Formula	Space group	System	Method	Remark	Result	observed
SrCu2Se2	P-3m1	-	HISS	-	theoretical band gap 2.18 eV	-
hcp Sn	-	(0001) facet, 5.3-Å-thick slab	r²SCAN	-	surface energy 0.21 J/m2	Sn (I41/amd): mean surface energy 0.68 J/m² (polycrystal)
rhombohedral KPF6	R-3, rhombohedral	(11-20) facet, 11.0-Å-thick slab	PET-MAD-S 1.6 (machine-learned potential)	-	surface energy 0.13 J/m2	-
La2Cu3Al	P63/mmc	-	PET-OMat-S (machine-learned potential)	-	elastic constant C44 31.27 GPa; Poisson's ratio (Hill average) 0.290; longitudinal speed of sound in a polycrystal 3.766 km/s; transverse speed of sound in a polycrystal 2.049 km/s; elastic Debye temperature 252.1 K	-
PbCdSe2	P63mc	(10-10) surface, 3.7 Å film	GGA-PBEsol	-	surface energy 0.28 J/m2	-
tetragonal TlHF2	I4/mcm, tetragonal	(100) facet, 11.7-Å-thick slab	HSE	-	theoretical smallest direct gap 4.932 eV	-
rhombohedral Ni3AgAl4	R3m, rhombohedral	-	SevenNet-0 (machine-learned potential)	-	bulk modulus 106 GPa	-
orthorhombic Ni2SnSb	Pbcm, orthorhombic	(100) facet, 7.9-Å-thick slab	mBEEF	doubtful: it includes the strain energy of another functional's geometry	surface energy 1.31 J/m2	-
NaLi5Te2F2	I4/mmm	-	GGA-PBEsol	-	bulk modulus 40 GPa	-
monoclinic Ag4Al3	C2/m, monoclinic	(110) facet, 8.3-Å-thick slab	HSE12s	doubtful	density of states within about 0.2 eV of the Fermi level 0.234 states/eV per atom	-
Ti3TaAl2C2	P3m1	-	PET-OMat-S (machine-learned potential)	-	formation energy -0.71 eV/atom	-
Nb3TeCl7	P-3m1	-	r²SCAN+rVV10	-	theoretical smallest direct gap 0.885 eV	-
Cs2CaCl2I2	I4/mmm	S substituting for Cl, 1 in 10	HSE	-	theoretical widest gap near the Fermi level 3.393 eV; theoretical gap between filled and empty levels 1.891 eV; net spin moment of the cell 1 μB	-
K2PdNiH6	P-3m1	Cu substituting for Ni, 1 in 6	MS-PBEl	-	density of states within about 0.4 eV of the Fermi level 0.104 states/eV per atom	-
Sc7BiTe2Se2	P1	far pair	LDA	-	density of states within about 0.4 eV of the Fermi level 0.927 states/eV per atom	-
SnSb3	R-3m	Al substituting for Sb, 1 in 24	r²SCAN	-	substitution energy 0.68 eV	-